DFT results

With DFT (r2SCAN), we obtain for the 119Sn Mössbauer spectrum of Sr6Zn2Sn in Immm a mean isomer shift against CaSnO3 or SnO2 of 1.96 mm/s.
Calculations on Sn-119 Mossbauer data on Pd2Sn8Sb in P1, no. 1 with DFT (r2SCAN) yield a mean isomer shift against CaSnO3 or SnO2 of 2.45 mm/s.
With r²SCAN+rVV10, we obtain for Sn-119 Mossbauer data on NaAgSn2I6 in R3, no. 146 a mean isomer shift against CaSnO3 or SnO2 of 3.99 mm/s.
Calculations on Sn-119 Mossbauer data on ordered ScAuSn0.5Si0.5 in Pm, no. 6 with DFT (r2SCAN) yield a mean isomer shift against CaSnO3 or SnO2 of 1.64 mm/s.
Calculations on the 119Sn Mössbauer spectrum of ScTi3Sn2N2 in P3m1 with DFT (r2SCAN) yield a mean isomer shift against CaSnO3 or SnO2 of 2.04 mm/s.
With DFT (r2SCAN), we obtain for Sn-119 Mossbauer data on La2NiPt3Sn4 in P-4m2, no. 115 a mean isomer shift against CaSnO3 or SnO2 of 1.59 mm/s.
With DFT (r2SCAN), we obtain for Sn-119 Mossbauer data on Sr2Pd4InSn3 in P-4m2, no. 115 a mean isomer shift against CaSnO3 or SnO2 of 1.83 mm/s.
With r²SCAN+rVV10, we obtain for Sn-119 Mossbauer data on Sn3(P2O7)2 in P-1, no. 2 a mean isomer shift against CaSnO3 or SnO2 of 2.25 mm/s.